Within harmonic transition-state theory on rev-vdW-DF2, the surface reaction Si$_3$H$_8$* ⟶ SiH$_3$SiH$_2$SiH$_2$* + H* over Si-terminated MnP-type RhSi (011) (b < a < c) bearing 12.6 Si per nm² of precoverage (simulation cell of 1.58 nm² in the surface plane) (remark: this method missed its lab check on clean surfaces' barriers; the search may have missed a lower arrangement of the layer) is found to have a lg(k$_{fwd}$/s⁻¹) at 200 °C of 9.0, a lg(k$_{fwd}$/s⁻¹) at 300 °C of 9.4, a lg(k$_{fwd}$/s⁻¹) at 400 °C of 9.8, a common logarithm of the rate constant of the back reaction in s⁻¹ per site, at 300 °C and unit coverages of 3.6 and a log10 of the reaction probability per gas-surface collision at 300 °C of -2.2.